DFT results

single Li atom on freestanding graphene with a divacancy reconstructed into three pentagons and three heptagons
functional: rev-vdW-DF2 on r2SCAN+rVV10 geometries
remark: not checked against measurements
penetration barrier through the sheet from the landing site: 2.86 eV